Calculated properties

We ran DFT-r2SCAN on the point defect v_Ge⁰ (site 5 of 5) in SnGe₅ [P3̄m1, no. 164] (36-atom supercell) and found that its electronic density of states near the Fermi level (within about 0.4 eV) is 0.187 states/eV per atom.
When Ba₃LaS₄ [P2/c, no. 13] is calculated with TM, the electronic density of states near the Fermi level (within about 0.4 eV) is 0.295 states/eV per atom.
When the point defect Ca_Ba in Ba₂LaPd₄Sn₃ [C222, no. 21] (1 out of 6) is calculated with DFT-PBEsol, the electronic density of states near the Fermi level (within about 0.4 eV) is 0.594 states/eV per atom.
We ran TM on Hf2AsP [R3m] and found that its electronic density of states near the Fermi level (within about 0.4 eV) is 0.194 states/eV per atom.
When the point defect Zr_Nb (site 2 of 2) in PtTiNb₂S₈ [P3m1, no. 156] (1 out of 8) is calculated with EV93, the electronic density of states near the Fermi level (within about 0.4 eV) is 0.352 states/eV per atom.
When the point defect Nᵢ⁰ in Sc₂S [P6₃mc, no. 186] (24-atom supercell) is calculated with HISS, the electronic density of states near the Fermi level (within about 0.4 eV) is 0.566 states/eV per atom.
When CSn₂Pb [Pmn2₁, no. 31] is calculated with DFT-r2SCAN, the electronic density of states near the Fermi level (within about 0.4 eV) is 0.382 states/eV per atom.
When the point defect Ga_Al⁰ in CaGa₃Al [I4mm, no. 107] (25-atom supercell) is calculated with DFT (LDA), the electronic density of states near the Fermi level (within about 0.4 eV) is 0.237 states/eV per atom.
When a neutral Ga vacancy (14-fold site) in RuRh2Ga3 [P4/mmm] (24-atom cell) is calculated with HSE12s, the electronic density of states near the Fermi level (within about 0.4 eV) is 0.308 states/eV per atom.
When the point defect Pb_Al in Ti₄AlCN₂ [P6₃/mmc, no. 194] (Pb doping level: 25%) is calculated with DFT-HSE06, the electronic density of states near the Fermi level (within about 0.4 eV) is 0.287 states/eV per atom.
We ran DFT-PBEsol on Rh₄PtGa₅ [P4/mmm, no. 123] and found that its electronic density of states near the Fermi level (within about 0.4 eV) is 0.350 states/eV per atom.
We ran rVV10 on the point defect Br_S (site 2 of 3) in PdNb₂S₆ [C2/m, no. 12] (1 out of 18) and found that its electronic density of states near the Fermi level (within about 0.4 eV) is 0.200 states/eV per atom.
We ran DFT-PBEsol on the point defect Fe_Si in fluorite-type CoSi₂ [Fm3̄m, no. 225] (1 out of 32) and found that its electronic density of states near the Fermi level (within about 0.4 eV) is 0.388 states/eV per atom, its spin polarization around the Fermi energy is 3.19 %, its total spin moment per cell is 2.001 Bohr magnetons and its maximum atom-resolved spin moment is 1.833 Bohr magnetons.
When Cu3Au-type TiIr₃ is calculated with optB88-vdW, the electronic density of states near the Fermi level (within about 0.4 eV) is 0.742 states/eV per atom.
When BaCaZn2Ga2 [P-3m1] is calculated with LDA+SOC, the electronic density of states near the Fermi level (within about 0.4 eV) is 0.514 states/eV per atom.
We ran DFT-r2SCAN on the point defect v_Sc⁰ in Sc₄FeRh₃ [I4/mmm, no. 139] (32-atom supercell) (remark: doubtful: the cells may be in different spin or electronic states, so their differences needn't come from the stated change) and found that its electronic density of states near the Fermi level (within about 0.4 eV) is 0.516 states/eV per atom, its spin polarization around the Fermi energy is -27.38 %, its total spin moment per cell is 5.733 Bohr magnetons and its maximum atom-resolved spin moment is 2.354 Bohr magnetons.